Simulation summary

| Compound | Symmetry | Theory | Remark | Result | experiment |
|---|---|---|---|---|---|
| BaYCuO3 | Cmcm | r2SCAN meta-GGA | - | high-frequency dielectric constant 4.31; refractive index (RI) 2.08; birefringence 0.097; reflectance in the transparent region below the gap 0.122; α<sub>el</sub> 12.8 Å³ per formula unit; highest LO frequency of the IR-active modes 720 cm⁻¹ | - |
| NaLiYb<sub>2</sub>F<sub>8</sub> | Cmcm | r2SCAN and HSE06 | - | high-frequency dielectric constant 2.18; lattice contribution to the static dielectric constant 9.73; refractive index (RI) 1.48; birefringence 0.005; reflectance in the transparent region below the gap 0.037; α<sub>el</sub> 9.90 Å³ per formula unit | - |
| SrCo(AsO<sub>4</sub>)(OH) | P2<sub>1</sub>2<sub>1</sub>2<sub>1</sub> | r2SCAN+U and HSE06 | - | high-frequency dielectric constant 3.17; lattice contribution to the static dielectric constant 5.15; refractive index (RI) 1.78; birefringence 0.020; reflectance in the transparent region below the gap 0.079; α<sub>el</sub> 10.6 Å³ per formula unit | - |
| ScAlTeO<sub>6</sub> | P-31c | HSE06 hybrid DFT | - | high-frequency dielectric constant 3.62; refractive index (RI) 1.90; birefringence 0.056; reflectance in the transparent region below the gap 0.097; α<sub>el</sub> 10.8 Å³ per formula unit | - |
| Ti6O11(OH)2 | C2/m | HSE06 hybrid DFT | - | high-frequency dielectric constant 4.22; refractive index (RI) 2.05; birefringence 0.137; reflectance in the transparent region below the gap 0.119; α<sub>el</sub> 31.4 Å³ per formula unit | - |
| pyrochlore Cd<sub>2</sub>Sb<sub>2</sub>O<sub>7</sub> | - | r2SCAN meta-GGA | - | high-frequency dielectric constant 4.23; lattice contribution to the static dielectric constant 9.11; refractive index (RI) 2.06; birefringence 0.000; reflectance in the transparent region below the gap 0.119; α<sub>el</sub> 16.9 Å³ per formula unit | - |
| olivine Mn<sub>2</sub>GeO<sub>4</sub> | - | r2SCAN+U and HSE06 | - | high-frequency dielectric constant 3.52; lattice contribution to the static dielectric constant 6.50; refractive index (RI) 1.88; birefringence 0.082; reflectance in the transparent region below the gap 0.093; α<sub>el</sub> 9.33 Å³ per formula unit | Mn2GeO4 (high-pressure form, orthorhombic, Pbam): refractive index = 2.04 (mean index) |
| Ba<sub>2</sub>Bi<sub>2</sub>O<sub>7</sub> | Imma | r2SCAN meta-GGA | - | high-frequency dielectric constant 5.23; lattice contribution to the static dielectric constant 13.1; refractive index (RI) 2.29; birefringence 0.055; reflectance in the transparent region below the gap 0.153; α<sub>el</sub> 25.3 Å³ per formula unit | - |
| marinite Li<sub>2</sub>Fe(SO<sub>4</sub>)<sub>2</sub> | - | r2SCAN+U and HSE06 | - | high-frequency dielectric constant 2.45; lattice contribution to the static dielectric constant 3.32; refractive index (RI) 1.57; birefringence 0.016; reflectance in the transparent region below the gap 0.049; α<sub>el</sub> 11.9 Å³ per formula unit | - |
| monoclinic La<sub>2</sub>NiMnO<sub>6</sub> | - | HSE06 hybrid DFT | - | high-frequency dielectric constant 5.73; refractive index (RI) 2.39; birefringence 0.032; reflectance in the transparent region below the gap 0.169; α<sub>el</sub> 17.1 Å³ per formula unit | - |
| FeOSe | P21/c | HSE06 hybrid DFT | - | high-frequency dielectric constant 8.41; refractive index (RI) 2.90; birefringence 0.489; reflectance in the transparent region below the gap 0.237; α<sub>el</sub> 7.25 Å³ per formula unit | - |
| SrY<sub>2</sub>Se<sub>4</sub> | Pnma | r2SCAN and r2SCAN+rVV10 | - | high-frequency dielectric constant 6.21; lattice contribution to the static dielectric constant 9.35; refractive index (RI) 2.49; birefringence 0.072; reflectance in the transparent region below the gap 0.183; α<sub>el</sub> 29.2 Å³ per formula unit | - |
| Sr<sub>3</sub>In(BO<sub>3</sub>)<sub>3</sub> | R-3 | HSE06 hybrid DFT | - | high-frequency dielectric constant 3.00; refractive index (RI) 1.73; birefringence 0.029; reflectance in the transparent region below the gap 0.072; α<sub>el</sub> 18.8 Å³ per formula unit | - |
| TaN | I4<sub>1</sub>md | r2SCAN meta-GGA | - | high-frequency dielectric constant 19.3; lattice contribution to the static dielectric constant 2.82; refractive index (RI) 4.39; birefringence 0.251; reflectance in the transparent region below the gap 0.396; α<sub>el</sub> 4.42 Å³ per formula unit | TaN (phase not stated): refractive index = 3.343 (film, at 632.8 nm) |
| Ba(XeF<sub>2</sub>)<sub>5</sub>(AsF<sub>6</sub>)<sub>2</sub> | Fmmm | HSE06 hybrid DFT | - | high-frequency dielectric constant 2.22; refractive index (RI) 1.49; birefringence 0.128; reflectance in the transparent region below the gap 0.039; α<sub>el</sub> 38.1 Å³ per formula unit | - |
| BaSrHfZrO6 | P21 | r2SCAN meta-GGA | - | high-frequency dielectric constant 4.29; lattice contribution to the static dielectric constant 39.6; refractive index (RI) 2.07; birefringence 0.013; reflectance in the transparent region below the gap 0.122; α<sub>el</sub> 17.8 Å³ per formula unit | - |
| LiCaN | Pnma | HSE06 hybrid DFT | - | high-frequency dielectric constant 4.95; refractive index (RI) 2.23; birefringence 0.078; reflectance in the transparent region below the gap 0.144; α<sub>el</sub> 5.75 Å³ per formula unit | - |
| Cu2NiO4 | I41/a | r2SCAN+U and HSE06 | - | high-frequency dielectric constant 8.71; lattice contribution to the static dielectric constant 3.70; refractive index (RI) 2.95; birefringence 0.525; reflectance in the transparent region below the gap 0.244; α<sub>el</sub> 11.6 Å³ per formula unit | - |
| Ba<sub>4</sub>Zn<sub>3</sub>F<sub>14</sub> | P-62m | HSE06 hybrid DFT | - | high-frequency dielectric constant 2.32; refractive index (RI) 1.52; birefringence 0.000; reflectance in the transparent region below the gap 0.043; α<sub>el</sub> 23.6 Å³ per formula unit | - |
| MgSnN<sub>2</sub> | I-42d | r2SCAN meta-GGA | - | high-frequency dielectric constant 5.65; lattice contribution to the static dielectric constant 3.93; refractive index (RI) 2.38; birefringence 0.083; reflectance in the transparent region below the gap 0.166; α<sub>el</sub> 8.10 Å³ per formula unit | - |
| Sr<sub>2</sub>HfZrO<sub>6</sub> | Fm-3m | r2SCAN meta-GGA | has imaginary modes | high-frequency dielectric constant 4.14; refractive index (RI) 2.03; birefringence 0.000; reflectance in the transparent region below the gap 0.116; α<sub>el</sub> 17.2 Å³ per formula unit; highest LO frequency of the IR-active modes 762 cm⁻¹ | - |
| InGa3Sb4 | P-43m | HSE06 hybrid DFT | - | high-frequency dielectric constant 14.3; refractive index (RI) 3.78; birefringence 0.000; reflectance in the transparent region below the gap 0.338; α<sub>el</sub> 46.7 Å³ per formula unit | - |
| BaSrSnO<sub>4</sub> | Cmcm | HSE06 hybrid DFT | - | high-frequency dielectric constant 3.67; refractive index (RI) 1.92; birefringence 0.028; reflectance in the transparent region below the gap 0.099; α<sub>el</sub> 12.3 Å³ per formula unit | - |
| ZnSnP<sub>2</sub> | P-4m2 | HSE06 hybrid DFT | - | high-frequency dielectric constant 9.78; refractive index (RI) 3.13; birefringence 0.012; reflectance in the transparent region below the gap 0.266; α<sub>el</sub> 16.1 Å³ per formula unit | ZnSnP2 (disordered zincblende, F-43m): electronic permittivity = 8.3 (300 K) |